Computed values

With DFT-PBEsol, we obtain for AuMnSb (space group I-4m2) an energy of formation of 0.19 eV per atom.
With DFT (LDA), we obtain for orthorhombic ordered GaP0.25As0.25Sb0.5 (space group Ama2, #40) an energy of formation of -0.21 eV per atom.